DFT results

Tl contact on SiGe(001)
functional: r2SCAN with HSE06 band edges
n-type Schottky barrier height: 0.847 eV
p-type Schottky barrier height: 0.187 eV

P42/mnm SnO2(110) on F-43m AlP(110)
functional: r2SCAN+rVV10
work per unit area to separate the interface into two free surfaces: 1.75 J/m^2
minimum interfacial distance: 1.69 angstrom
dipole-induced potential shift at the interface: 1.01 eV

HfPbO₄ in P2/c
functional: DD-r2SCANH with spin-orbit coupling
minimum direct energy gap less the fundamental gap with the dielectric-dependent hybrid DD-r²SCANH: 0.14 eV

MoS₂/HfSSe van der Waals heterostructure
functional: r2SCAN+rVV10 with HSE06 band edges
conduction band offset (MoS₂ relative to HfSSe): 0.618 eV

interface of CdTe with Cd₀.₂₅Mg₀.₇₅Te, pseudomorphic on CdTe(001)
functional: HSE06 + SOC
conduction band offset (Cd₀.₂₅Mg₀.₇₅Te relative to CdTe): 0.685 eV
valence band offset (CdTe relative to Cd₀.₂₅Mg₀.₇₅Te): 0.477 eV
computed bandgap of CdTe: 1.27 eV
computed bandgap of Cd₀.₂₅Mg₀.₇₅Te: 2.43 eV

rock-salt MgO(100) on hexagonal Al₅C₃N(0001)
functional: r2SCAN+rVV10
work per unit area to separate the interface into two free surfaces: 1.01 J/m^2
minimum interfacial distance: 2.02 angstrom
dipole-induced potential shift at the interface: -1.16 eV

trigonal HfSe₂(0001)/orthorhombic Al₂TiO₅(010) heterointerface, fit 3
functional: r2SCAN+rVV10 with HSE06 band edges
valence band offset (HfSe₂ relative to Al₂TiO₅): 3.14 eV
conduction band offset (HfSe₂ relative to Al₂TiO₅): -0.582 eV

anti-Ruddlesden–Popper Ca₄Bi₂O(001)/cubic BeSe(110) heterointerface
functional: r2SCAN+rVV10 with HSE06 band edges
valence band offset (Ca₄Bi₂O relative to BeSe): 2.62 eV
conduction band offset (Ca₄Bi₂O relative to BeSe): 0.209 eV

hexagonal WC(101̄0) on cubic TiC(100)
functional: r2SCAN+rVV10
work per unit area to separate the interface into two free surfaces: 3.22 J/m^2
minimum interfacial distance: 1.51 angstrom
ΔΦ (WC relative to TiC): 0.836 eV

L12 Al₃Lu in Pm3̄m
functional: r2SCAN
crystal density: 5.91 g/cm³
energy above the lowest-energy combination of other phases: -42 meV atom⁻¹
atomisation energy per atom: 4.23 eV per atom
electronic density of states at the Fermi level N(EF): 0.28 per eV per atom

P-3m1 HfTe2(0001) on Fm-3m Li2Te(111)
functional: r2SCAN+rVV10 with HSE06 band edges
remark: this method failed a lab check: a barrier's change between two metals on one substrate
n-type Schottky barrier height: 2.86 eV
p-type Schottky barrier height: 0.0587 eV

PtO₂/CdPSe₃ van der Waals heterostructure
functional: r2SCAN+rVV10 with HSE06 band edges
remark: this method failed a lab check: barrier for holes
valence band offset (CdPSe₃ relative to PtO₂): 1.88 eV

AlP0.375Sb0.625/InP on InP(001)
functional: HSE06 + SOC
conduction band offset (InP relative to AlP₀.₃₇₅Sb₀.₆₂₅): -0.485 eV
valence band offset (AlP₀.₃₇₅Sb₀.₆₂₅ relative to InP): 0.486 eV
computed bandgap of AlP₀.₃₇₅Sb₀.₆₂₅: 1.38 eV
computed bandgap of InP: 1.38 eV

interface of GaP₀.₅Sb₀.₅ with AlP, pseudomorphic on GaAs₀.₆₂₅P₀.₃₇₅(001)
functional: HSE06 + SOC
conduction band offset (AlP relative to GaP₀.₅Sb₀.₅): -0.562 eV
valence band offset (GaP₀.₅Sb₀.₅ relative to AlP): 1.54 eV
computed bandgap of GaP₀.₅Sb₀.₅: 1.07 eV
computed bandgap of AlP: 2.04 eV

I4/mmm PbF4(001) on R-3 CaSnF6(11-20)
functional: r2SCAN+rVV10 with HSE06 band edges
valence band offset (PbF₄ relative to CaSnF₆): -0.277 eV
conduction band offset (PbF₄ relative to CaSnF₆): -4.49 eV

cubic LaS(100) on hexagonal TaB₂(101̄1), fit 2
functional: r2SCAN+rVV10
work per unit area to separate the interface into two free surfaces: 1.74 J/m^2
minimum interfacial distance: 2.76 angstrom
ΔΦ (LaS relative to TaB₂): -2.47 eV

tetragonal Zr₂Si(101) on fluorite CaF₂(110)
functional: r2SCAN+rVV10
minimum interfacial distance: 2.16 angstrom
dipole-induced potential shift at the interface: 1.84 eV

anti-ThCr2Si2-type Gd₂BiO₂(001)/cubic NaCl(100)
functional: r2SCAN+rVV10 with HSE06 band edges
remark: this method failed a lab check: a barrier's change between two metals on one substrate; 4f levels left out
n-type Schottky barrier height: 0.770 eV
p-type Schottky barrier height: 5.92 eV

cubic NaBr(110) on cubic InAs(110), fit 3
functional: r2SCAN+rVV10
work per unit area to separate the interface into two free surfaces: 0.621 J/m^2
minimum interfacial distance: 2.85 angstrom
dipole-induced potential shift at the interface: -0.896 eV

P42/mnm MgF2(101) on Fdd2 PtF4(100), fit 2
functional: r2SCAN+rVV10
work per unit area to separate the interface into two free surfaces: 1.55 J/m^2
minimum interfacial distance: 1.99 angstrom
dipole-induced potential shift at the interface: -3.22 eV

F-43m GaAs(100) on Cmcm AgCuS(110), fit 3
functional: r2SCAN+rVV10 with HSE06 band edges
valence band offset (GaAs relative to AgCuS): 0.489 eV
conduction band offset (GaAs relative to AgCuS): 0.666 eV

cubic LiCl(100) on cubic Cs₂PtCl₆(100)
functional: r2SCAN+rVV10
work per unit area to separate the interface into two free surfaces: 0.153 J/m^2
minimum interfacial distance: 2.61 angstrom
dipole-induced potential shift at the interface: 0.542 eV

Cd₃TeS₂ in Fdd2
functional: HSE06
computed minimum direct energy gap: 1.67 eV
computed band gap including spin-orbit coupling: 1.56 eV

tetragonal BaTiO₃(100) on tetragonal ZrO₂(001)
functional: r2SCAN+rVV10
work per unit area to separate the interface into two free surfaces: 1.51 J/m^2
minimum interfacial distance: 1.92 angstrom

Sr2Cd2SbAsF2 in R3m
functional: HSE06
remark: or more
largest principal hole effective mass (HSE06): 50 m_0

Fm-3m TiC(100) on Fm-3m MgO(100)
functional: r2SCAN+rVV10
remark: this method failed a lab check: work of separation
work per unit area to separate the interface into two free surfaces: 2.31 J/m^2

hexagonal NbN(101̄1) on hexagonal MgTe(101̄0)
functional: r2SCAN+rVV10
minimum interfacial distance: 2.45 angstrom
dipole-induced potential shift at the interface: -0.677 eV

a-Si₂Ta₂O₉/GaN heterojunction
functional: r2SCAN
remark: a learned potential made the glass
density ρ of the insulating film: 4.57 g/cm³
gate dielectric optical permittivity ε_opt: 2.94

interface of In₀.₃₁₂₅Ga₀.₆₈₇₅As₀.₇₅P₀.₂₅ with Al₀.₄₃₇₅Ga₀.₅₆₂₅As, pseudomorphic on GaAs(001)
functional: HSE06 + SOC
conduction band offset (Al₀.₄₃₇₅Ga₀.₅₆₂₅As relative to In₀.₃₁₂₅Ga₀.₆₈₇₅As₀.₇₅P₀.₂₅): 0.512 eV
valence band offset (In₀.₃₁₂₅Ga₀.₆₈₇₅As₀.₇₅P₀.₂₅ relative to Al₀.₄₃₇₅Ga₀.₅₆₂₅As): 0.242 eV
computed bandgap of In₀.₃₁₂₅Ga₀.₆₈₇₅As₀.₇₅P₀.₂₅: 1.16 eV
computed bandgap of Al₀.₄₃₇₅Ga₀.₅₆₂₅As: 1.92 eV

tetragonal TiSb₂(101) on cubic BP(110)
functional: r2SCAN+rVV10
minimum interfacial distance: 2.39 angstrom
dipole-induced potential shift at the interface: -0.696 eV

fcc Ag(111) on hexagonal Si₃N₄(0001)
functional: r2SCAN+rVV10
minimum interfacial distance: 2.26 angstrom
dipole-induced potential shift at the interface: -1.00 eV

Ga₂In₄BeF₈ in I4̄m2
functional: HSE06
computed minimum direct energy gap: 1.95 eV
computed band gap including spin-orbit coupling: 1.87 eV